r²SCAN-D4//ωB97X-D3(BJ) run on the gas-phase dissociative electron attachment e⁻ + B(GeH3)Cl2 → BCl2 + GeH3⁻ (remark: not checked against measurements) finished: Eth (thermochemical, 0 K) = 1.63 eV
ωB97M-V//ωB97X-D3(BJ) run on gaseous AlEtCl, name: chloro(ethyl)aluminium finished: change in cation energy upon geometry optimization from the neutral structure = -0.82 eV, ΔE for anion relaxation from the neutral equilibrium structure = -0.41 eV
PBEsol on r²SCAN geometries run on Os (space group P6₃/mmc), aluminum impurity atoms dissolved (remark: the same calculation in r2SCAN missed its lab check on differences between solutes) finished: activation energy for vacancy-mediated diffusion at equilibrium, referenced to the most stable site = 6.18 eV
r²SCAN on r²SCAN+rVV10 geometries run on Ru(0001), with a quarter layer of O in hcp hollows (2×2), Cl atom (bonded to 3 Ru of the surface) of the adsorbed product of the step HfCl4 → HfCl3* + Cl*, coverage 0.99 per nm² (remark: the product may have lower forms) finished: ground-state QTAIM charge of Cl = -0.42 e, final-state partial charge on Cl from Bader analysis, including the charge of the core hole = 0.00 e, ΔN_Bader of the adsorbate (core-hole state minus ground state, overestimates charge transfer) = 0.63